* MgF<sub>2</sub>(110) surface, reaction Mg(CO)* + 2 F* → Mg vacancy + MgF2(CO)(g) at a top Mg atom (originally bonded to 5 F), 1.58 nm² surface cell: HSE06-D3(BJ)//r2SCAN+rVV10 (remark: not checked against measurements) desorption energy of the etch product 6.03 eV
* fluorinated α-Al2O3(0001), with 15.3 F per nm², reaction Al(OCH3)2* + F* → Al vacancy + AlF(OCH3)2(g) at a top Al atom (originally bonded to 3 O and 3 F), 1.37 nm² cell: r2SCAN+rVV10 (remark: not checked against measurements; a state may be metastable) desorption energy of the etch product 5.40 eV
* fluorinated anatase TiO<sub>2</sub>(101) at an F density of 10.3 per nm², reaction Ti(acac)4* → Ti vacancy + Ti(acac)4(g) at a top Ti atom (originally bonded to 4 O and 2 F), 1.16 nm² surface cell: r2SCAN+rVV10 (remark: not checked against measurements; crowded by its periodic images) desorption energy of the etch product 3.42 eV
* chlorinated m-HfO<sub>2</sub>(-111) with 9.2 Cl/nm², reaction Hf(py)2* + 4 Cl* → Hf vacancy + HfCl4(py)2(g) (py = pyridine) at a top Hf atom (originally bonded to 4 O and 3 Cl), 1.31 nm² surface cell: ωB97M-V//r2SCAN+rVV10 (remark: not checked against measurements; a state may be metastable; crowded by its periodic images; includes the strain of a crowded layer; may include a rearrangement of the surface) desorption energy of the etch product 2.16 eV
* GaF<sub>3</sub> (01-12) facet at its site of sixfold coordination, reaction GaCl2* + F* → Ga vacancy + GaFCl2(g) at a top Ga atom (originally bonded to 6 F), 2.01 nm² surface cell: rev-vdW-DF2//r2SCAN+rVV10 (remark: not checked against measurements; a state may be metastable) desorption energy of the etch product 2.95 eV
* YF3(010), reaction YCl3* → Y vacancy + YCl3(g) at a top Y atom (originally bonded to 8 F), 1.66 nm² cell: HSE06-D3(BJ)//r2SCAN+rVV10 (remark: not checked against measurements) desorption energy of the etch product 5.89 eV
* a-HfOF<sub>2</sub>, reaction Hf(hfac)4* → Hf vacancy + Hf(hfac)4(g) at a top Hf atom (originally bonded to 6 F), 1.39 nm² surface cell: HSE06-D3(BJ)//r2SCAN+rVV10 (remark: not checked against measurements; a state may be metastable; crowded by its periodic images; one site of one small amorphous model) desorption energy of the etch product 1.40 eV
* CuCl<sub>2</sub>(001) surface, reaction CuI* + Cl* → Cu vacancy + CuClI(g) at a top Cu atom (originally bonded to 4 Cl), 1.67 nm² surface cell: HSE06-D3(BJ)//r2SCAN+rVV10 (remark: not checked against measurements; a lower magnetic state may exist; its electronic state is in doubt) desorption energy of the etch product 3.60 eV
* fluorinated (111) surface of cubic bixbyite Y<sub>2</sub>O<sub>3</sub>, 3.1 F atoms/nm², reaction Y(HCOO)* + 2 F* → Y vacancy + YF2(HCOO)(g) at a top Y atom (originally bonded to 3 O and 3 F), 1.94 nm² surface cell: rev-vdW-DF2//r2SCAN+rVV10 (remark: not checked against measurements; a state may be metastable) desorption energy of the etch product 7.29 eV
* fluorinated β-Ga<sub>2</sub>O<sub>3</sub> (010) surface with an F coverage of 11.6 nm⁻², reaction Ga* + 3 F* → Ga vacancy + GaF3(g) at a top Ga atom (originally bonded to 3 F and 2 O), 1.37 nm² surface cell: r2SCAN+rVV10 (remark: not checked against measurements; the surface is metastable, as it has a lower form) desorption energy of the etch product 4.97 eV
* ZnF2(110) with one added ZnF2 unit, reaction Zn(hfac)2* → Zn(hfac)2(g) at the added Zn atom (originally bonded to 5 F), 1.65 nm² cell: HSE06-D3(BJ)//r2SCAN+rVV10 (remark: not checked against measurements; a structure isn't fully relaxed) desorption energy of the etch product 2.01 eV
* ZnO(10-10) (wurtzite, P6_3mc, bare surface), reaction Zn(acac)2* + 2 H* (on O) → Zn vacancy holding 2 H + Zn(acac)2(g) at a top Zn atom (originally bonded to 3 O), 1.34 nm² surface cell: HSE06-D3(BJ)//r2SCAN+rVV10 (remark: not checked against measurements; a state may be metastable; crowded by its periodic images) desorption energy of the etch product 3.19 eV
* β-ZrF4(100), reaction Zr(NMe2)2* + 2 F* → Zr vacancy + ZrF2(NMe2)2(g) at a top Zr atom (originally bonded to 6 F), 1.54 nm² cell: r2SCAN+rVV10 (remark: not checked against measurements; a state may be metastable) desorption energy of the etch product 4.05 eV
* SnF<sub>4</sub>(001) surface, reaction Sn(hfac)3* + F* → Sn vacancy + SnF(hfac)3(g) at a top Sn atom (originally bonded to 6 F), 1.65 nm² surface cell: rev-vdW-DF2//r2SCAN+rVV10 (remark: not checked against measurements; a state may be metastable; crowded by its periodic images) desorption energy of the etch product 1.81 eV
* fluorinated (111) surface of cubic bixbyite In<sub>2</sub>O<sub>3</sub>, 3.4 F atoms/nm², reaction In* + 3 F* → In vacancy + InF3(g) at a top In atom (originally bonded to 3 O and 3 F), 1.78 nm² surface cell: RPBE//r2SCAN+rVV10 (remark: not checked against measurements) desorption energy of the etch product 3.88 eV
* beta-ZrF<sub>4</sub> (-111), reaction ZrI* + 3 F* → Zr vacancy + ZrF3I(g) at a top Zr atom (originally bonded to 6 F), 1.80 nm² surface cell: rev-vdW-DF2//r2SCAN+rVV10 (remark: not checked against measurements) desorption energy of the etch product 1.95 eV